Calculated properties

formula  case  functional  remark  d_In-O (new bond, final state) [Å]
bixbyite-structure In2O3(111) surface hydroxylated with 3.4 bridge-bonded OH per nm²  reaction OH* + CF3COOH → O2CCF3* + H2O (surface group's replacement), periodic surface cell, 1.78 nm²  r2SCAN+rVV10  the product isn't quite the equation's  2.30